Simulation summary

When the (10-10) surface of Zr3NiCu2Al3 [P-62m] (22.5 Å film) is calculated with DFT (r2SCAN), the near-Fermi-level density of states (DOS, window half-width ≈ 0.2 eV) is 0.527 states/eV per atom.

We ran AM05 on a neutral magnesium-on-palladium antisite (MgPd) (next to 2 Mg, 8 Pd and 2 W) in MgWPd6 [P4/mmm, tetragonal] (32-atom cell) and found that its near-Fermi-level density of states (DOS, window half-width ≈ 0.4 eV) is 0.565 states/eV per atom.

When a neutral Al vacancy (site 3 of 4) in TiTaPt2Al4 [Pmm2] (32-atom cell, from the pure elements) is calculated with DFT (r2SCAN), the defect formation enthalpy ΔH_f is 2.23 eV.

We ran rev-vdW-DF2 on substitutional hafnium on the titanium site (HfTi) in Ti2SiAs3 [P-4m2, tetragonal] (1 in 8) and found that its near-Fermi-level density of states (DOS, window half-width ≈ 0.4 eV) is 0.338 states/eV per atom.

We ran BLYP on ZrCoGe [P4/nmm, tetragonal] and found that its near-Fermi-level density of states (DOS, window half-width ≈ 0.4 eV) is 0.774 states/eV per atom.

When ScHfIrPd [F-43m, cubic] is calculated with DFT (r2SCAN), the near-Fermi-level density of states (DOS, window half-width ≈ 0.2 eV) is 0.580 states/eV per atom and the average electron speed at the Fermi level is 5.060 10⁵ m/s.

We ran DFT-LDA on substitutional zinc on the gallium site (ZnGa) in SrMgPd2Ga [I-4m2, tetragonal] (1 in 5) (remark: doubtful: it includes the strain energy of another functional's geometry) and found that its substitution energy E_sub is 0.49 eV.

We ran r2SCAN+D3(BJ) on a neutral magnesium-on-tin antisite (MgSn) (site 3 of 4) in a sheet of MgSn4ZnO6 (36-atom cell) (remark: doubtful) and found that its ionization energy is 5.33 eV.